Simulation summary

Crystal	Space group	Functional	Remark	Formation energy referenced to the Pmn21 phases of HgGeSe and HgSiSe [meV atom⁻¹]
Hg4SiGe3Se4	Cm	DFT (LDA)	doubtful: it includes the strain energy of another functional's geometry	-2.627